Computed values

Na5AsSe4Br2 (space group Amm2), gap: G0W0 | the Bethe-Salpeter equation (on r²SCAN's bands, from G0W0's gap) | calculated first bright exciton energy (based on the G0W0 gap) 3.05 eV